ZrTeSe (space group P1, no. 1), P1 order with 67% unlike pairs by DFT-r2SCAN (remark: doubtful: it includes the strain energy of another functional's geometry) -> E<sub>f</sub> -1.1 eV/atom
Mo<sub>4</sub>Co<sub>2</sub>NiPt (space group Pmm2, no. 25) by r2SCAN+rVV10 (remark: doubtful: it includes the strain energy of another functional's geometry) -> E<sub>f</sub> 0.0 eV/atom
rocksalt SnC by PET-MAD-S 1.6 (machine-learned potential) -> E<sub>f</sub> 1.2 eV/atom
NaAlSe<sub>2</sub> (space group I-42d, no. 122) by PET-MAD-S 1.6 (machine-learned potential) -> E<sub>f</sub> -1.2 eV/atom
YLu<sub>2</sub>Hg<sub>3</sub> (space group P4/mmm, no. 123) by SevenNet-l3i5 (machine-learned potential) -> E<sub>f</sub> -0.5 eV/atom
Ca<sub>2</sub>CoPdZn (space group Imm2, no. 44) by PET-OMat-S (machine-learned potential) -> E<sub>f</sub> -0.3 eV/atom
HfTa<sub>2</sub>TiO<sub>8</sub> (space group P2/m, no. 10) by vdW-DF2 (remark: doubtful: it includes the strain energy of another functional's geometry) -> E<sub>f</sub> -3.3 eV/atom
Mo<sub>3</sub>RuCN (space group Imm2, no. 44) by DFT (LDA) (remark: doubtful: it includes the strain energy of another functional's geometry) -> E<sub>f</sub> -0.3 eV/atom